Computed values

We ran HSE06 hybrid DFT on CaCu2SiS4 in I-42m (+1.6% uniaxial strain along [100], other dimensions held) and found that its computed direct gap E$_g$,dir is 3.218 eV, its E$_{strained}$ − E$_{unstrained}$ is 1.671 meV atom⁻¹ and its longitudinal stress in uniaxial tension (+) or compression (−) is 1.654 GPa.
We ran M11-L on Ba2AlAsO6 in Fm-3m and found that its computed E$_g$ is 0.9 eV.
We ran MS0 on CuGaO$_6$W$_2$ in R3 (+1.6% biaxial strain in the (0001) plane) and found that its electronic DOS in a window of about ±0.2 eV centered on the Fermi energy is 0.545 states/eV per atom.
We ran r2SCAN meta-GGA on Sc2Zn4AlGa3 in C222 (on the lattice of Y2Zn4AlGa3) (remark: without LO-TO splitting) and found that its highest-frequency Γ mode without LO–TO splitting is 293 1/cm.